AlN, germanium incorporated on the aluminum sublattice, net magnetization 0 μB (q = +1), 1 μB (q = 0)
functional: hybrid DFT (HSE06)
remark: one charge is never the lowest (negative U); such values missed their lab check
E(q = +1, R_eq of q = 0) − E(q = +1, R_eq of q = +1): 1.54 eV
Huang–Rhys factor on the q = +1 potential energy surface, starting from the q = 0 structure: 30
energy of the effective phonon mode at charge +1, 1D configuration coordinate for the +1/0 transition: 47 meV
energy of the effective phonon mode at charge 0, 1D configuration coordinate for the +1/0 transition: 42 meV
spectral width of the emission at T = 0 K (h⁺ capture, initial q = 0): 0.68 eV

α-quartz SiO2 in P3221, Os on Si's site, net spin 2 μB at charge 0 and 3 μB at charge -1, in a metastable form at charge 0
functional: DD-r²SCAN
remark: a lower electronic state was found; such values missed their lab check
E(q = 0, R_eq of q = -1) − E(q = 0, R_eq of q = 0): 1.47 eV
Huang–Rhys factor on the q = 0 potential energy surface, starting from the q = -1 structure: 39
energy of the effective phonon mode at charge 0, 1D configuration coordinate for the 0/-1 transition: 31 meV
E(q = -1, R_eq of q = 0) − E(q = -1, R_eq of q = -1): 1.53 eV
Huang–Rhys factor on the q = -1 potential energy surface, starting from the q = 0 structure: 39
energy of the effective phonon mode at charge -1, 1D configuration coordinate for the 0/-1 transition: 33 meV

β-Si3N4 in P6_3/m, interstitial iron atom, spin-polarized, total moment 2 μB at charge state 0 and 3 μB at charge state -1, not the lowest-energy structure but a metastable one at charge state -1
functional: DD-r²SCAN
remark: such values missed their lab check
E(q = 0, R_eq of q = -1) − E(q = 0, R_eq of q = 0): 1.67 eV
Huang–Rhys factor on the q = 0 potential energy surface, starting from the q = -1 structure: 32
energy of the effective phonon mode at charge 0, 1D configuration coordinate for the 0/-1 transition: 48 meV
E(q = -1, R_eq of q = 0) − E(q = -1, R_eq of q = -1): 1.27 eV
Huang–Rhys factor on the q = -1 potential energy surface, starting from the q = 0 structure: 24
energy of the effective phonon mode at charge -1, 1D configuration coordinate for the 0/-1 transition: 48 meV

Si, defect pair of substitutional gold and substitutional antimony, net magnetization 2 μB (q = 0), 1 μB (q = -1)
functional: DD-r²SCAN
remark: the spin is unsure; such values missed their lab check
E(q = 0, R_eq of q = -1) − E(q = 0, R_eq of q = 0): 0.16 eV
Huang–Rhys factor on the q = 0 potential energy surface, starting from the q = -1 structure: 11
energy of the effective phonon mode at charge 0, 1D configuration coordinate for the 0/-1 transition: 14 meV
E(q = -1, R_eq of q = 0) − E(q = -1, R_eq of q = -1): 0.15 eV
Huang–Rhys factor on the q = -1 potential energy surface, starting from the q = 0 structure: 11
energy of the effective phonon mode at charge -1, 1D configuration coordinate for the 0/-1 transition: 13 meV

InGaZnO4 in P2/m, defect pair of nitrogen incorporated on the oxygen sublattice and an oxygen vacancy, ordered-cation model, one O site coordinated by 2 Ga and 2 Zn at 2.03 Å on average, another O site by 3 In and 1 Zn at 2.12 Å on average, total magnetization 0 μB (q = +3) and 1 μB (q = +2)
functional: hybrid DFT (HSE06)
remark: one charge is never the lowest (negative U); a lower electronic state was found; the pair isn't bound at some charges; an unsure charge correction; from an extrapolated curve; such values missed their lab check
E(q = +2, R_eq of q = +3) − E(q = +2, R_eq of q = +2): 5.31 eV

beta-Ga2O3 in C2/m, vacancy of O next to interstitial H, on the O site with 4 Ga neighbours at a mean 2.01 Å, net spin 0 μB at charge +3 and 1 μB at charge +2, in a metastable form at charge +2
functional: HISS
remark: one charge is never the lowest (negative U); the pair isn't bound at some charges; such values missed their lab check
E(q = +3, R_eq of q = +2) − E(q = +3, R_eq of q = +3): 1.32 eV
Huang–Rhys factor on the q = +3 potential energy surface, starting from the q = +2 structure: 28
energy of the effective phonon mode at charge +3, 1D configuration coordinate for the +3/+2 transition: 42 meV
energy of the effective phonon mode at charge +2, 1D configuration coordinate for the +3/+2 transition: 41 meV

zinc-blende SiGe, interstitial boron atom, atomically ordered alloy, net magnetization 0 μB/cell (q = +1), 1 μB/cell (q = 0), metastable structure at q = 0
functional: hybrid DFT (HSE06)
remark: one charge is never the lowest (negative U); from an extrapolated curve; such values missed their lab check
E(q = 0, R_eq of q = +1) − E(q = 0, R_eq of q = 0): 0.13 eV
Huang–Rhys factor on the q = 0 potential energy surface, starting from the q = +1 structure: 7.4

GaN, chromium incorporated on the gallium sublattice, net magnetization 2 μB (q = +1), 3 μB (q = 0)
functional: hybrid DFT (HSE06)
remark: such values missed their lab check
E(q = +1, R_eq of q = 0) − E(q = +1, R_eq of q = +1): 0.76 eV
Huang–Rhys factor on the q = +1 potential energy surface, starting from the q = 0 structure: 12
energy of the effective phonon mode at charge +1, 1D configuration coordinate for the +1/0 transition: 57 meV
E(q = 0, R_eq of q = +1) − E(q = 0, R_eq of q = 0): 0.78 eV
Huang–Rhys factor on the q = 0 potential energy surface, starting from the q = +1 structure: 13
energy of the effective phonon mode at charge 0, 1D configuration coordinate for the +1/0 transition: 54 meV

m-HfO2, defect pair of an interstitial fluorine atom and an interstitial hydrogen atom, net magnetization 0 μB (q = 0), 1 μB (q = -1)
functional: DD-r²SCAN
remark: one charge is never the lowest (negative U); from an extrapolated curve; such values missed their lab check
E(q = -1, R_eq of q = 0) − E(q = -1, R_eq of q = -1): 0.99 eV
Huang–Rhys factor on the q = -1 potential energy surface, starting from the q = 0 structure: 28

InP, iron incorporated on the indium sublattice, net magnetization 5 μB (q = 0), 4 μB (q = -1)
functional: DFT (r2SCAN)
remark: this level is far from its measurements; such values missed their lab check
E(q = 0, R_eq of q = -1) − E(q = 0, R_eq of q = 0): 0.09 eV
Huang–Rhys factor on the q = 0 potential energy surface, starting from the q = -1 structure: 4.0
energy of the effective phonon mode at charge 0, 1D configuration coordinate for the 0/-1 transition: 18 meV
E(q = -1, R_eq of q = 0) − E(q = -1, R_eq of q = -1): 0.09 eV
Huang–Rhys factor on the q = -1 potential energy surface, starting from the q = 0 structure: 4.1
energy of the effective phonon mode at charge -1, 1D configuration coordinate for the 0/-1 transition: 19 meV

4H-SiC, osmium incorporated on the silicon sublattice, h configuration on the Si sublattice, M(q = 0) = 0 μ_B, M(q = -1) = 1 μ_B
functional: DD-r²SCAN
remark: such values missed their lab check
E(q = 0, R_eq of q = -1) − E(q = 0, R_eq of q = 0): 0.28 eV
Huang–Rhys factor on the q = 0 potential energy surface, starting from the q = -1 structure: 3.4
energy of the effective phonon mode at charge 0, 1D configuration coordinate for the 0/-1 transition: 73 meV
E(q = -1, R_eq of q = 0) − E(q = -1, R_eq of q = -1): 0.27 eV
Huang–Rhys factor on the q = -1 potential energy surface, starting from the q = 0 structure: 3.3
energy of the effective phonon mode at charge -1, 1D configuration coordinate for the 0/-1 transition: 70 meV

cubic In2O3, defect pair of an oxygen vacancy and an interstitial hydrogen atom, spin-polarized, total moment 1 μB at charge state +2 and 0 μB at charge state +1, not the lowest-energy structure but a metastable one at charge state +1
functional: hybrid DFT (HSE06)
remark: one charge is never the lowest (negative U); the pair isn't bound at some charges; such values missed their lab check
E(q = +2, R_eq of q = +1) − E(q = +2, R_eq of q = +2): 0.55 eV
Huang–Rhys factor on the q = +2 potential energy surface, starting from the q = +1 structure: 29
energy of the effective phonon mode at charge +2, 1D configuration coordinate for the +2/+1 transition: 13 meV
energy of the effective phonon mode at charge +1, 1D configuration coordinate for the +2/+1 transition: 13 meV

Ge, substitutional sulfur, net magnetization 0 μB (q = +2), 1 μB (q = +1)
functional: DFT (r2SCAN)
remark: such values missed their lab check
E(q = +2, R_eq of q = +1) − E(q = +2, R_eq of q = +2): 0.02 eV
Huang–Rhys factor on the q = +2 potential energy surface, starting from the q = +1 structure: 0.99
energy of the effective phonon mode at charge +2, 1D configuration coordinate for the +2/+1 transition: 20 meV
E(q = +1, R_eq of q = +2) − E(q = +1, R_eq of q = +1): 0.02 eV
Huang–Rhys factor on the q = +1 potential energy surface, starting from the q = +2 structure: 0.96
energy of the effective phonon mode at charge +1, 1D configuration coordinate for the +2/+1 transition: 20 meV

m-ZrO2, chromium incorporated on the zirconium sublattice, net magnetization 1 μB (q = +1), 2 μB (q = 0)
functional: hybrid DFT (HSE06)
remark: such values missed their lab check
E(q = +1, R_eq of q = 0) − E(q = +1, R_eq of q = +1): 1.09 eV
Huang–Rhys factor on the q = +1 potential energy surface, starting from the q = 0 structure: 28
energy of the effective phonon mode at charge +1, 1D configuration coordinate for the +1/0 transition: 34 meV
E(q = 0, R_eq of q = +1) − E(q = 0, R_eq of q = 0): 1.29 eV
Huang–Rhys factor on the q = 0 potential energy surface, starting from the q = +1 structure: 35
energy of the effective phonon mode at charge 0, 1D configuration coordinate for the +1/0 transition: 32 meV

ZnO, oxygen divacancy, net magnetization 0 μB (q = +2), 1 μB (q = +1)
functional: DFT (r2SCAN)
remark: one charge is never the lowest (negative U); such values missed their lab check
E(q = +2, R_eq of q = +1) − E(q = +2, R_eq of q = +2): 1.08 eV
Huang–Rhys factor on the q = +2 potential energy surface, starting from the q = +1 structure: 69
energy of the effective phonon mode at charge +2, 1D configuration coordinate for the +2/+1 transition: 13 meV
energy of the effective phonon mode at charge +1, 1D configuration coordinate for the +2/+1 transition: 13 meV

GaAs, chromium incorporated on the gallium sublattice, net magnetization 3 μB (q = 0), 4 μB (q = -1)
functional: hybrid DFT (HSE06)
remark: such values missed their lab check
E(q = 0, R_eq of q = -1) − E(q = 0, R_eq of q = 0): 0.15 eV
Huang–Rhys factor on the q = 0 potential energy surface, starting from the q = -1 structure: 12
energy of the effective phonon mode at charge 0, 1D configuration coordinate for the 0/-1 transition: 12 meV
E(q = -1, R_eq of q = 0) − E(q = -1, R_eq of q = -1): 0.14 eV
Huang–Rhys factor on the q = -1 potential energy surface, starting from the q = 0 structure: 11
energy of the effective phonon mode at charge -1, 1D configuration coordinate for the 0/-1 transition: 12 meV